When bis(cyclopentadienyl)ruthenium adsorbed on surface-chlorinated (-111)-oriented monoclinic HfO2 carrying 2.3 terminally bound and 6.9 bridge-bonded Cl per nm² (surface cell area 1.31 nm²) is calculated with r2SCAN+rVV10 (remark: includes the strain of a crowded layer), the d(C_ads–Cl_surf), shortest is 3.33 angstrom and the net Bader charge of the adsorbed molecule is 0.02 e.